Compound	Symmetry	Method	Remark	Result
orthorhombic V$_2$P	Pnma	rev-vdW-DF2	not checked against measurements	harmonic free energy of formation at 200 °C (from solid V and black phosphorus) -0.767 eV/atom; harmonic free energy of formation at 300 °C (from solid V and black phosphorus) -0.760 eV/atom; harmonic free energy of formation at 400 °C (from solid V and black phosphorus) -0.753 eV/atom
cubic Sc$_2$O$_3$	Ia$\bar{3}$	rev-vdW-DF2	not checked against measurements	harmonic free energy of formation at 200 °C (from solid Sc and O2 gas at 1 bar) -3.447 eV/atom; harmonic free energy of formation at 300 °C (from solid Sc and O2 gas at 1 bar) -3.388 eV/atom; harmonic free energy of formation at 400 °C (from solid Sc and O2 gas at 1 bar) -3.330 eV/atom